Calculated properties

Compound  Symmetry  Functional  G_VRH [GPa]  Young's modulus E in the Hill approximation [GPa]  Poisson's ratio from the Hill-averaged bulk and shear moduli  Speed of sound (longitudinal, polycrystalline) [km/s]  Speed of sound (shear waves, polycrystal) [km/s]  ΘD (elastic) [K]
Mg2O12Sb3Ta  Cmm2  MACE-MPA-0 (machine-learned potential)  92.63  233.5  0.260  6.773  3.856  562.9